Simulation summary

* Si(110) surface with all other sites capped by H, band of the Si-H stretch of SiH bonded to three Si (one mode per cell) beside the reacting site before the step SbH3(g) → SbH2* + H* (at two bonded surface atoms (bare Si and bare Si)), supercell cross-section 1.3 nm²: r2SCAN+rVV10 (remark: not checked against measurements) infrared intensity I⊥ (per cell, field perpendicular to the surface plane) 7.8 km/mol
* amorphous ternary oxide containing indium and zinc in a mole ratio of 5 to 1, H atom (neighbours In at 1.82 Å (which has 6 O), In at 2.24 Å (4 O), In at 2.26 Å (5 O); nearest O at 2.27 and 2.41 Å) at an O vacancy with one H 2.3 Å away (charge 0; as H on metal; the missing O was bonded to 3 In; the metals nearest to the vacant site are In at 1.9 Å, In at 2.1 Å, In at 2.2 Å, In at 2.9 Å and In at 3.3 Å): LAK on r2SCAN geometries (remark: a learned potential made the glass; it may ionize in a larger cell; this form is never the stable one in HSE06) local s spin magnetization inside the PAW sphere 0.021 electrons
* diamond (carbon), magnesium on a lattice site, neutral defect with 2 unpaired electrons, concentration 1 × 10²⁰ cm⁻³: HSE06 (partly with r2SCAN force constants) + T-matrix and Boltzmann transport (remark: the same calculation in r2SCAN missed its lab check; leaves out scattering by the defect's spin or reorientation; rough, as its spin state depends on the k-points; rough, as a distortion around the defect is nearly unstable) lattice thermal conductivity κL at 200 K 405 W/m-K, lattice thermal conductivity κL at 400 K 316 W/m-K, lattice thermal conductivity κL at 600 K 318 W/m-K
* reaction Rh(CH2CHCHCH2)(Cp)* → Rh(cyclo[CCHCHCHCH])(CH2CHCHCH2)* + H* on Rh(111): harmonic transition-state theory on optB88-vdW//rev-vdW-DF2 (remark: the same calculation in rev-vdW-DF2 missed its lab check on barriers; an adsorbate's ring lies on the surface, and has nearly left its metal) log10(k1/s⁻¹), forward step, T = 200 °C 7.6, log10(k1/s⁻¹), forward step, T = 300 °C 8.4, log10(k1/s⁻¹), forward step, T = 400 °C 9.1, log10 of the site-normalized backward rate constant in s⁻¹ at unit coverages, 300 °C 1.4
* (101) face of α-cristobalite (SiO₂) bearing 4.9 single silanols (≡Si–OH) per square nanometre, reaction O-GaEt(OH)* + H2O → O-Ga(OH)2* + C2H6 (co-reactant's ligand exchange; following O-H* + GaEt3 → O-GaEt2* + C2H6 and then O-GaEt2* + H2O → O-GaEt(OH)* + C2H6; the grafted Ga is bonded to one O and one OH of the surface), slab area 1.63 nm² per cell: rev-vdW-DF2//r2SCAN+rVV10 (remark: not checked against measurements; includes a rearrangement of the surface) reactant adsorption energy (negative if bound) -0.92 eV
* H loss from adsorbed HCOOH to give COOH* and H* on Mo(321) after preadsorption of 2.4 C5H5 per nm², cell cross-section 1.67 nm^2: rev-vdW-DF2 (remark: not checked against measurements; the layer has a lower arrangement that the search missed) reaction energy relative to isolated adsorbed species, without coadsorbate interactions -0.33 eV
* SiO2 on Si(111), Si atom (bonded to 4 Si at 2.36 to 2.42 Å; 2.4 Å from the defect's centre; 1.5 Å into the Si from the interface) at a Si vacancy (charge -1; spin moment 1 μB; 0.9 Å into the Si from the interface) in a stack: PBEsol ΔSCF on HSE06 geometries (remark: atoms' shifts narrowly missed their lab check; one small model of the interface; the mean of any spin-split line; the carrier is trapped on other atoms nearby; the frozen core made Si's shifts 12% too large in test molecules) defect-induced shift in the Si 2p binding energy of the same atom -0.35 eV
* amorphous In-Ga-Zn-O (In:Ga:Zn = 2:1:2), O atom (bonded to 1 In, 1 Ga and 2 Zn; 3.73 Å from the defect) (the lower in coupling of 2 such) at an O vacancy (charge +2; the missing O was bonded to 2 In and 1 Zn; nearest metals In at 1.7 Å, In at 2.4 Å, Zn at 2.8 Å, Ga at 3.1 Å and Zn at 3.5 Å): DFT-r2SCAN (remark: such values missed their lab check; a learned potential made the glass) nuclear quadrupole coupling constant C_Q of ¹⁷O -1.70 MHz, electric field gradient asymmetry parameter 0.58
* gas-phase ion-pair formation e⁻ + Fe(iPr-amd)2 → Fe(iPr-amd)⁺ + iPr-amd⁻ + e⁻, iPr-amd: N,N'-diisopropylacetamidinato: ωB97M-V//ωB97X-D3(BJ) (remark: not checked against measurements) 0 K thermochemical threshold energy 8.14 eV
* a-HfO₂ on a-InGaZnO₄, In atom (bonded to 3 O at 2.30 to 2.34 Å; 2.8 Å from the defect's centre; 0.1 Å into the amorphous InGaZnO4 from the interface) at an O vacancy (charge 0; 1.9 Å into the amorphous HfO2 from the interface) in a stack: r2SCAN ΔSCF on HSE06 geometries (remark: atoms' shifts narrowly missed their lab check; one small model of the interface; includes a wider rearrangement of the stack; atoms move off their sites; the carrier is trapped on other atoms nearby) defect-induced shift in the In 3d binding energy of the same atom -1.06 eV
* amorphous In-Zn oxide (In:Zn = 1:2), Zn atom (bonded to 4 O at 1.87 to 2.09 Å), defect-free, quenched sample 5: DFT-r2SCAN (remark: such values missed their lab check; a learned potential made the glass) QCC C_Q for Zn-67 -23.2 MHz, electric field gradient asymmetry parameter 0.62
* bare monoclinic HfO2(001), Cl atom (bonded to Zr, and to Hf of the surface; one of 2 alike) of intact adsorbed ZrCl4, coverage 0.95 per nm²: r2SCAN ΔSCF on r2SCAN+rVV10 geometries (remark: not checked against measurements; the surface is metastable, as it has a lower form; partly dissociated, with a bond stretched by over 18%; a bond of the surface opens) Cl 2p3/2 core-level shift (CLS) from the line of Cl bound to Zr in gas-phase ZrCl₄ -1.87 eV, initial-state contribution to the Cl 2p3/2 core-level shift relative to Cl bonded to Zr in gas-phase ZrCl₄ -0.74 eV, final-state contribution to the Cl 2p3/2 core-level shift relative to Cl bonded to Zr in gas-phase ZrCl₄ -1.13 eV
* substitutional Cl_Ni at the coincidence boundary between NiAl (110) and N-terminated wz-AlN (0001̄), 1 solute per 0.93 nm², 8:11 surface unit cell match, twist angle 12.4°, AlN strain 3.7% and -2.7%: RPBE (remark: not checked against measurements; an idealized interface, with no sites tried inside the AlN; the solute relaxes over 1 Å off that site) E_seg,min (from a substitutional site in bulk NiAl, negative if bound) -2.99 eV
* elementary step SiF₂N(CH₃)₂* → SiFN(CH₃)₂* + F* on the Si-terminated ZrSi₂(021) surface, axes c < a < b: harmonic transition-state theory on RPBE//rev-vdW-DF2 log10(k1/s⁻¹), forward step, T = 200 °C -1.4, log10(k1/s⁻¹), forward step, T = 300 °C 1.0, log10(k1/s⁻¹), forward step, T = 400 °C 2.7, log10 of the site-normalized backward rate constant in s⁻¹ at unit coverages, 300 °C 2.3
* ordered Hf₀.₅Zr₀.₅O₂ (space group Pc, No. 7), lanthanum incorporated on the hafnium sublattice neighboring carbon incorporated on the oxygen sublattice, polar orthorhombic phase, Hf and Zr in alternate (001) planes, charge 0, spin 1/2, on the O site with 2 Hf and 2 Zr at a mean 2.19 Å, about C1 symmetry, nucleus: O with 2 Hf at 2.13 to 2.24 Å and 2 Zr at 2.17 to 2.41 Å, 2.55 Å from the atom with the most spin: DFT-HSE06 (remark: this charge is never the stable one) spin-up minus spin-down p occupation in the atom's PAW sphere 0.032 electrons
* CH₃CH₂I on the Ru(0001) surface at a p-cymene precoverage of 0.6 molecules nm⁻², 1.59 nm² cell, cymene: p-cymene: RPBE//rev-vdW-DF2 (remark: the same calculation in rev-vdW-DF2 missed its lab check on clean surfaces) adsorbate binding energy (negative = attractive) -0.28 eV